First-principles data

r2SCAN+rVV10 predicts that Be2In2Al2SeS7 (P1) has a formation energy of -1.04 eV per atom. hybrid DFT (HSE06) gives Ba₂Sr₄Er₃Nb₃O₁₈ (C2/m) (remark: 4f levels left out) a calculated band gap of 4.74 eV. DFT (r2SCAN) predicts that Sn₂₃O₄₄ (P2/m) has a formation energy of -1.83 eV per atom. r2SCAN, with independent particles gives Ir₂TiAl (I4/mmm) a film's extinction coefficient k at 365 nm of 2.80 and a film's refractive index n at 365 nm of 4.22. r2SCAN+rVV10 predicts that a (101̄)-oriented surface of neodymium magnesium titanate (P2₁/c) has a surface energy of 1.70 J/m². AMSET without the carriers' screening of phonons (r2SCAN's bands fitted to HSE06's, with spin-orbit coupling) gives Ag₂GeTe₂Se (Cmc2₁) (temperature: 600, bands: hse06, carriers: holes, doping: 19) a mobility of holes at 600 K by AMSET of 17 cm²/(V s), a mobility of holes at 600 K by AMSET along the second-best axis of 17 cm²/(V s), a share of polar phonons in the pure crystal's scattering of holes at 600 K of 74 %, a rate at which polar phonons scatter holes in the pure crystal at 600 K of 68.2 per ps, a mobility with 10¹⁹ holes per cm³ at 600 K by AMSET of 15 cm²/(V s) and a conductivity with 10¹⁹ holes per cm³ at 600 K by AMSET of 23 S/cm. DFT (PBEsol) predicts that Mg6B2N (P-6m2) has a shear modulus of 43 GPa and a Young's modulus of 107 GPa. DFT (r2SCAN) predicts that a (011̄5)-oriented surface of ordered Zr₀.₇₅Ti₀.₂₅N (R3̄m) has a work function of 2.72 eV. DFT (PBEsol) predicts that a (210)-oriented surface of antifluorite diberyllium boride (Fm3̄m) has a surface energy of 1.72 J/m². DFT (r2SCAN) predicts that SrWO4 (I41/amd) has a density of 5.49 g/cm³, an energy above competing phases of 49 meV/atom and a cohesive energy of 6.36 eV/atom. Measurements on SrWO4 (scheelite, I41/a) find a density of 6.354 g/cm³. DFT (r2SCAN) predicts that Sc₈O (P3̄m1) has a formation energy of -0.70 eV per atom. Boltzmann equation in PET-MAD, on a structure that the potential relaxed and DFT didn't predicts that YCuO₂ (R3̄m) (temperature: 300) has a mean lattice thermal conductivity at 300 K by the Boltzmann equation in a learned potential of 21.73 W/(m K), a lattice thermal conductivity in its best direction at 300 K by the Boltzmann equation in a learned potential of 25.82 W/(m K), a lattice thermal conductivity in its worst direction at 300 K by the Boltzmann equation in a learned potential of 19.69 W/(m K), a ratio of the best direction's lattice thermal conductivity to the worst's at 300 K by the Boltzmann equation in a learned potential of 1.31, a mean lattice thermal conductivity with one isotope of each element at 300 K by the Boltzmann equation in a learned potential of 21.94 W/(m K) and a mean width of the phonons, as a share of their frequency, at 300 K by the Boltzmann equation in a learned potential of 1.64 %. HSE06+D3 gives GePS (Pnna) a mean lattice thermal conductivity with one isotope of each element at 300 K by the Boltzmann equation in HSE06 of 7.24 W/(m K). DFT (r2SCAN) predicts that LiCaAg₂SnBi (P4̄m2) has a shear modulus of 18 GPa and a Young's modulus of 47 GPa. r2SCAN+rVV10 gives Tm3S4 (C2/m) a contrast of the reflectance between polarisations at 1064 nm of 60 points. DFT (r2SCAN) gives Cd₃Ga₂As₂Se₂S (Imm2) an electronic permittivity by r2SCAN of 8.22.